At the r2SCAN+rVV10 level, monoclinic Rb3LaBr6 (space group P21/c, monoclinic) shows a mean Bader basin volume (Rb) of 29.5 Å³, a mean Bader basin volume (La) of 21.6 Å³ and a mean Bader basin volume (Br) of 46.1 Å³.
At the r2SCAN+rVV10 level, orthorhombic Y2GeSb (space group Cmcm, orthorhombic) shows a mean Bader basin volume (Y) of 16.9 Å³, a mean Bader basin volume (Ge) of 31.0 Å³ and a mean Bader basin volume (Sb) of 39.8 Å³.
At the DFT-r2SCAN level, monoclinic CaGaAl (space group C2/m, monoclinic) shows a states at the Fermi level of 0.27 per eV per atom.
At the DFT-r2SCAN level, 119Sn Mössbauer spectroscopy of orthorhombic GdCuSnSe3 (space group Cmcm, orthorhombic) shows an isomer shift against CaSnO3 or SnO2 (Sn) of 3.96 mm/s, a quadrupole splitting (Sn) of 0.33 mm/s, a field gradient Vzz (Sn) of -3.94 ×10²¹ V/m² and a field gradient's asymmetry (Sn) of 0.09.
At the DFT-r2SCAN level, orthorhombic KSi2N3 (space group Cmc21, orthorhombic) shows a bulk over shear modulus of 1.49, a longitudinal sound speed of 10.6 km/s, a transverse sound speed of 6.27 km/s, a mean sound speed of 6.95 km/s, a Debye temperature of 925 K and a minimum lattice thermal conductivity of 2.6 W/(m K).
According to DFT-r2SCAN, Ba2NbN3 (space group Cmce) has an electron mass (along a) of 0.57 m_e, an electron mass (along c) of 0.77 m_e and an electron mass (along b) of 2.4 m_e.
At the DFT-r2SCAN level, triclinic Rb2RuBr2F4 (space group P-1, triclinic) shows a field gradient Vzz (Rb) of 2.79 ×10²¹ V/m², a field gradient's asymmetry (Rb) of 0.77, a quadrupole coupling size (Rb) of 9.01 MHz, a highest NQR line (Rb) of 4.93 MHz, a field gradient Vzz (Ru) of 18.4 ×10²¹ V/m² and a field gradient's asymmetry (Ru) of 0.26.
According to r2SCAN+rVV10, monoclinic Ba2Sb3 (space group P21/c, monoclinic) has a volume of 37.4 Å³ per atom.
According to DFT-r2SCAN, orthorhombic EuYCuSeS2 (space group Cmcm, orthorhombic) has a mean Bader basin volume (Eu) of 20.5 Å³, a mean Bader basin volume (Y) of 14.4 Å³, a mean Bader basin volume (Cu) of 13.5 Å³, a mean Bader basin volume (Se) of 29.5 Å³ and a mean Bader basin volume (S) of 28.9 Å³.
According to r2SCAN+U, CoPtO2 (space group R-3m) has a field gradient Vzz (Co) of 1.34 ×10²¹ V/m², a field gradient's asymmetry (Co) of 0.00, a quadrupole coupling size (Co) of 13.6 MHz, a highest NQR line (Co) of 2.92 MHz, a field gradient Vzz (O) of 4.86 ×10²¹ V/m² and a field gradient's asymmetry (O) of 0.00.
At the DFT-r2SCAN level, rhombohedral Zn3Ga4 (space group R-3, rhombohedral) shows an interband ε2 (0.5 eV) of 342, an interband ε2 (0.75 eV) of 166, an interband ε2 (1 eV) of 86, an interband ε2 (1.25 eV) of 48, an interband ε2 (1.5 eV) of 29 and an interband ε2 (2 eV) of 13.
At the r2SCAN+rVV10 level, monoclinic CsAuI2Cl2 (space group P21/c, monoclinic) shows a field gradient Vzz (Cs) of -5.55 ×10²¹ V/m², a field gradient's asymmetry (Cs) of 0.64, a quadrupole coupling size (Cs) of 0.461 MHz, a highest NQR line (Cs) of 0.094 MHz, a field gradient Vzz (I) of 86.1 ×10²¹ V/m² and a field gradient's asymmetry (I) of 0.13.
At the r2SCAN shifted to the HSE06 gap level, tetragonal Cs3Ca2H7 (space group I4/mmm, tetragonal) shows a refractive index at long wavelengths of 1.73, an electronic permittivity of 2.99, a refractive index at 589 nm of 1.78, a birefringence at long wavelengths of 0.001, a birefringence at 589 nm of 0.002 and a Abbe number of 22.
According to r2SCAN shifted to the HSE06 gap, monoclinic KCu3F8 (space group C2/m, monoclinic) has a refractive index at long wavelengths of 1.80, an electronic permittivity of 3.24, a refractive index at 589 nm of 1.94, a birefringence at long wavelengths of 0.278, a birefringence at 589 nm of 0.402 and an onset of direct absorption at 1 per μm of 2.70 eV.
According to r2SCAN+rVV10, monoclinic La4AsP2Te (space group P2/m, monoclinic) (remark: metallic, and in good metals electrons carry most of the heat) has a bulk over shear modulus of 1.71, a longitudinal sound speed of 4.74 km/s, a transverse sound speed of 2.72 km/s, a mean sound speed of 3.02 km/s, a Debye temperature of 291 K and a minimum lattice thermal conductivity of 0.59 W/(m K).
At the DFT-r2SCAN level, hexagonal CaRhO3 (space group P6322, hexagonal) shows a plasma frequency of 1.99 eV, a rms Fermi velocity of 2.61 ×10⁵ m/s, a resistivity times mean free path of 33.2 ×10⁻¹⁶ Ω m², a lowest plasma frequency of 0.16 eV, a highest plasma frequency of 3.44 eV and a resistivity times mean free path along best axis of 11.1 ×10⁻¹⁶ Ω m².